Computed values

At the transition-state theory on optB88-vdW//r²SCAN+rVV10 level, tricarbonyl(1,3-cyclohexadiene)ruthenium adsorbed on a full inhibitor layer of trimethoxy(propyl)silane (bound by Si(nPr)(OMe)3 + H* → SiC5H13O2* + CH4O; 2.8 per nm²) on amorphous SiO2 with 4.1 OH per 100 Å² of surface (1.45 nm² supercell) (remark: not checked against measurements; one patch of a glass that a learned potential made; the slab has a lower form; with estimated vibrations) shows a log10 of the first-order rate constant for molecular desorption in s⁻¹ at 150 °C of 10.1, a log10 of the first-order rate constant for molecular desorption in s⁻¹ at 250 °C of 11.6 and a log10 of the first-order rate constant for molecular desorption in s⁻¹ at 350 °C of 12.7.